With DFT (PBE), we obtain for trigonal Cs3SbAsI9 (P3m1, trigonal) an electron effective mass m* of 0.31 mₑ.